Simulation summary

| Formula | Symmetry | Theory | Transverse elastic wave velocity in the polycrystal [km/s] | θD^el [K] |
|---|---|---|---|---|
| Bi2Ga2Pt4ZrHf3 | C2 | PET-OMAD-S (machine-learned potential) | 2.127 | 257.9 |
| Ag2Pt7Ni5Ir2 | I-42m | PET-OMat-S (machine-learned potential) | 2.022 | 278.5 |
| FeCr4Nb5 | P4/mmm | DFT-PBEsol | 2.828 | 391.2 |
| BiScSb2S3Te3 | Pm | PET-OMAD-S+D3(BJ) (machine-learned potential) | 1.942 | 216.9 |
| Ru4Pd4Sb3As | P-43m | PET-OMAD-S (machine-learned potential) | 2.322 | 299.4 |
| ZnCd3STeSe2 | Amm2 | BEEF-vdW | 1.662 | 180.1 |
| CuSr2AsO | P21/m | DFT-PBEsol | 2.703 | 325.5 |
| In4TeS3 | Pm | DFT-r2SCAN | 1.812 | 197.8 |
| Ga4Ni3CoPt4 | P-1 | PET-OMat-S (machine-learned potential) | 2.111 | 295.6 |
| Ti2ZrHf3Ge3 | Amm2 | MACE-MPA-0 (machine-learned potential) | 2.726 | 344.1 |
| Al2Mn2V3 | R-3m | DFT-PBEsol | 4.100 | 586.1 |
| SnBe3Ru8Cr4 | Pm-3m | MACE-MPA-0 (machine-learned potential) | 3.055 | 436.4 |